First-principles data

compound & space group & case & method & distance from Mn to Si (the 3 nearest Si among the neighbors of Mn and of its starting site) [Å] & stretching force constant between Mn and Si (the 3 nearest Si among the neighbors of Mn and of its starting site) [eV/Å²] & distance from Mn to C (the nearest C among the neighbors of Mn and of its starting site) [Å] & stretching force constant between Mn and C (the nearest C among the neighbors of Mn and of its starting site) [eV/Å²] & distance from Mn to C (the 2nd to 3rd nearest C among the neighbors of Mn and of its starting site) [Å] & stretching force constant between Mn and C (the 2nd to 3rd nearest C among the neighbors of Mn and of its starting site) [eV/Å²] \\
\hline
4H-SiC & P63mc & Mn on C's site, 4H polytype, quasi-cubic (k) C site, charge +1, 2 unpaired electrons, Mn relaxed off the site, like an interstitial beside a vacancy & DFT (r2SCAN) & 2.14 & 14.9 & 2.29 & 2.7 & 2.32 & 2.1 \\